DFT results

Within PET-MAD-S 1.6 (machine-learned potential), Hf2 S1 [P6_3/mmc] (+0.75% biaxial strain parallel to (11-20)) is found to have a mean atomic volume of 19.6 A^3/atom.

Al3 Cu2 Ga1 [Pmmm] was studied in PET-OMat-S (machine-learned potential), where its enthalpy of formation equals -0.02 eV per atom.

Bi1 K1 O6 Sr1 Ti1 [F-43m] was studied in PBE, where its lattice constant a equals 8.165 Å, its calculated density equals 5.853 g/cm³ and its mean nearest-neighbour distance equals 2.169 Å.

Within PET-OMat-S (machine-learned potential), In1 Ni2 Sb1 [Pmma] is found to have an enthalpy of formation of -0.19 eV per atom.